Calculated properties

crystal  symmetry  system  method  remark  principal ¹⁷⁷Hf hyperfine value (smallest in size) [MHz]  principal ¹⁷⁷Hf hyperfine value (middle in size) [MHz]  principal ¹⁷⁷Hf hyperfine value (largest in size) [MHz]
monoclinic HfO2  P21/c  Al on Hf's site next to a vacancy of O, charge 0, spin 1/2, on the O site with 3 Hf at a mean 2.08 Å, about C1 symmetry, nucleus: Hf with 6 O at 2.03 to 2.25 Å, 3.41 Å from the atom with the most spin  HSE  hardly checked against measurements for such a metal; the orbital term is left out, and may be large; the isotropic part lacks core polarization  104  110  137